Calculated properties

Calculations on an In atom (neighbours O at 2.11, 2.12, 2.20 and 2.24 Å; H at 1.78 Å; nearest metal Zn at 3.01 Å; 1.78 Å from the defect) at an O vacancy holding one H (charge -1; as H on metal; the missing O was bonded to 2 In and 1 Zn; nearest metals In at 2.0 Å, In at 2.1 Å, Zn at 2.4 Å, Ga at 2.8 Å and Ga at 2.9 Å) in InGaZnO4 in the amorphous state with DFT-r2SCAN (remark: not checked against measurements; a learned potential made the glass; metals trap two of the electrons, and in HSE06 such forms are almost never as stable as charge +1; without the cell's charged background, about 0.2 eV higher per unit of positive charge; with the core hole its sign may differ) yield a ΔE_B(In 1s, initial state) with respect to the pristine-film In average of 0.36 eV and a defect-induced initial-state shift in the In 1s binding energy of the same atom of 0.40 eV.